## the reaction MoO2F2(g) + 1/4 (CH3)3CNH2(g) → Mo(s) + CO2(g) + 1/4 NH3(g) + 2 HF(g)
CCSD(T) with measured sublimation enthalpies results
reaction enthalpy ΔH at T = 298 K: 0.32 eV